Calculated properties

Crystal  Space group  Method  Computed least direct gap [eV]
RbLu2ScO5  R3m, #160  HSE06 hybrid DFT  5.19